DFT results

GGA-PBEsol run on cadmium mercury zinc telluride (Cd2HgZnTe4) (space group Amm2) finished: GH = 15.80 GPa, modulus of elasticity (Hill average) = 42.24 GPa, Poisson's ratio νH in the Hill approximation = 0.337, vL (polycrystal) = 3.174 km/s, aggregate shear-wave velocity VS = 1.574 km/s
GGA-PBEsol run on CaIn2PbI3Br3 (space group P1) finished: GH = 4.82 GPa, modulus of elasticity (Hill average) = 13.19 GPa, ω_max(Γ) of the simulation cell = 183.3 cm-1, excess enthalpy over a mechanical mixture of R3 CaIn2PbBr6 and R3 CaIn2PbI6 = 4.266 meV per atom, Poisson's ratio νH in the Hill approximation = 0.368, vL (polycrystal) = 2.215 km/s